Computed values

r2SCAN run on rhombohedral Y2ZnTiO6 in R3, rhombohedral, at 300 K finished: lattice thermal conductivity (k_L) = 5.1 W/m-K, κ_L (isotopically pure) = 5.1 W/m-K, κ_lat (grain size 100 nm) = 3.5 W/m-K, lattice heat diffusivity = 1.9 mm²/s, C_V per unit volume = 2.73 MJ/(m³ K), heat-capacity-weighted anharmonic phonon linewidth as a percentage of frequency = 2.8